Simulation summary

According to r²SCAN, Li on Al's site in InAlP2 (P-4m2) (remark: this charge state isn't settled) has a Bader charge of the Li atom in charge state +2 of 0.88 e and a Bader charge of the Li atom in charge state -2 of 0.86 e.
At the r²SCAN level, Li_Zr in O₆Pb₂TiZr (R3m) shows a Bader charge of the Li atom in charge state -1 of 0.90 e and a Bader charge of the Li atom in charge state -3 of 0.90 e.
At the r2SCAN+rVV10 level, interstitial Li in zinc-blende GaSb (F-43m) shows a Bader charge of the Li atom in charge state +1 of 0.88 e.